Simulation summary

## Hf$_{2}$RhRu (space group Pmma)
DFT (r2SCAN) results
DOS at the Fermi level: 0.70 per eV per atom

## Al$_{2}$CeO$_{6}$Pu (space group C2)
hybrid DFT (HSE06) results
calculated bandgap energy: 2.6 eV